## Y3Ni4Ge4 (Immm)
DFT-r2SCAN results
volume: 17.4 Å^3/atom

## CaMg5P4 (P-3m1)
DFT-r2SCAN results
volume: 20.5 Å^3/atom